Calculated properties

With rev-vdW-DF2, we obtain for a CH adlayer on the Al/Cu-terminated (001) surface of η2-CuAl (axis setting b < c < a) (1.23 nm² surface supercell) (remark: not checked against measurements; the surface itself rearranges) an average formation energy per adsorbate with respect to CH4 and H2 gases, 5.7 adsorbates/nm² of 1.50 eV, an average formation energy per adsorbate with respect to CH4 and H2 gases, 8.1 adsorbates/nm² of 1.61 eV, an average formation energy per adsorbate with respect to CH4 and H2 gases, 9.7 adsorbates/nm² of 1.71 eV and an average formation energy per adsorbate with respect to CH4 and H2 gases, 11.4 adsorbates/nm² of 2.03 eV.
With r2SCAN+rVV10//rev-vdW-DF2, we obtain for an adlayer of Cp on Al/Cu-terminated θ-CuAl2(101) (1.88 nm² surface supercell) (remark: not checked against measurements) an average formation energy per adsorbate with respect to CH4 and H2 gases, 4.8 adsorbates/nm² of 6.43 eV and an average formation energy per adsorbate with respect to CH4 and H2 gases, 5.3 adsorbates/nm² of 6.69 eV.